DFT results

Q: What does RPBE give for a Ge dangling bond (backed by three O) near the interface of GeO2 on Ge(001) (3.7 Å into the amorphous GeO2 from interface 2, total charge 0, reaction: Ge-H + H′2 → Ge-H′ + HH′) (remark: one path at one site in one model; the products have a lower arrangement; not checked against measurements)?
A: The energy of the reaction end point, taking the isolated charge-neutral passivated site plus H₂(g) as zero is 0.62 eV.